Simulation summary

According to SevenNet-0 (machine-learned potential), ordered GaP0.5Sb0.5 in P4/mmm has a formation energy of 0.0 eV atom⁻¹.
According to AM05, PbSn3Ge4 in Amm2 (remark: doubtful: it includes the strain energy of another functional's geometry) has a formation energy of 0.1 eV atom⁻¹.
According to PBE+D3(BJ), WReSeTe3 in P3m1 has a formation energy of 0.0 eV atom⁻¹.
At the PBE+U level, Li3Ni4ZnO8 in R-3m shows a formation energy of -1.5 eV atom⁻¹.
At the DFT (LDA) level, CaMg14Nb in P-6m2 shows a formation energy of 0.1 eV atom⁻¹.
According to DFT-PBE, γ'-MoC has a formation energy of -0.1 eV atom⁻¹. Experiment gives MoC (phase not stated) a formation enthalpy of -8.368 kJ/mol, or -0.04336 eV/atom (298 K).
At the WC level, CsTlHfF6 in P3m1 shows a formation energy of -3.4 eV atom⁻¹.
At the DFT-PBEsol level, PbCdSe2 in R3m shows a formation energy of -0.4 eV atom⁻¹.
At the SCAN level, MgCdZn2O4 in Pm (remark: doubtful: it includes the strain energy of another functional's geometry) shows a formation energy of -1.8 eV atom⁻¹.
According to PBE+U, Rb2GdAgI6 in Fm-3m has a formation energy of -1.4 eV atom⁻¹.
At the PET-OMat-S (machine-learned potential) level, RuCoPtSi6 in Imm2 (remark: doubtful: it relaxed to a cell whose proportions differ from the given one's by over 8%) shows a formation energy of -0.4 eV atom⁻¹.
According to PBE+U, Eu3Ag3Sb4 in I-43d has a formation energy of -0.5 eV atom⁻¹.
At the SevenNet-0 (machine-learned potential) level, PtNi3Ge4 in Pmc21 shows a formation energy of -0.4 eV atom⁻¹.
According to PET-OMAD-S (machine-learned potential), Cd5MgS5Se in P3m1 has a formation energy of -0.7 eV atom⁻¹.
At the PBE+D3 level, Ga2Al2Sb3As in C2 (remark: doubtful: it includes the strain energy of another functional's geometry) shows a formation energy of -0.2 eV atom⁻¹.
At the DFT-PBE level, CdZnTe2 in R-3m (remark: doubtful: it includes the strain energy of another functional's geometry) shows a formation energy of -0.2 eV atom⁻¹.
At the PET-OMat-S+D3(BJ) (machine-learned potential) level, GaSb3SeTe5 in Pm shows a formation energy of -0.2 eV atom⁻¹.
At the RPBE level, CaLa3As3S in P-6m2 (remark: doubtful: it includes the strain energy of another functional's geometry) shows a formation energy of -1.4 eV atom⁻¹.
According to DFT-r2SCAN, BiGe2GaSe5 in P3m1 (remark: doubtful: it includes the strain energy of another functional's geometry) has a formation energy of -0.3 eV atom⁻¹.
At the PBE+D3 level, Cd3HgSe2Te2 in Pmm2 shows a formation energy of -0.4 eV atom⁻¹.
According to revPBE, PbSi2CGe2 in P3m1 has a formation energy of 0.4 eV atom⁻¹.
At the rev-vdW-DF2 level, PbSnSTe in Amm2 shows a formation energy of -0.4 eV atom⁻¹.
According to DFT-r2SCAN, Y3ScGa2N6 in Pmmm has a formation energy of -1.2 eV atom⁻¹.
According to DFT-PBE, LaLuTi2O6 in P4/mmm has a formation energy of -3.0 eV atom⁻¹.
At the PET-OMat-S (machine-learned potential) level, PdSi in Pm-3m shows a formation energy of -0.3 eV atom⁻¹. Experimentally, PdSi (Pnma) has a formation enthalpy of -57.8 kJ/mol.
At the DFT-r2SCAN level, Ti4Ta2CN in P-3m1 shows a formation energy of -0.7 eV atom⁻¹.
At the MACE-MPA-0 (machine-learned potential) level, NiAuAl in I-4m2 shows a formation energy of -0.1 eV atom⁻¹.
At the DFT-PBE level, Zr3Mo3C4Si2 in P-3m1 shows a formation energy of -0.5 eV atom⁻¹.
At the DFT-PBEsol level, SrPd2BiP in I4mm shows a formation energy of -0.7 eV atom⁻¹.
According to DFT-r2SCAN, Hf2Si4CGe5 in P3m1 has a formation energy of 0.4 eV atom⁻¹.
At the DFT-r2SCAN level, ordered Cd0.25Zn0.75O in P-4m2 shows a formation energy of -1.5 eV atom⁻¹.
According to MACE-MPA-0 (machine-learned potential), Zn3S2Se in I-4m2 has a formation energy of -0.8 eV atom⁻¹.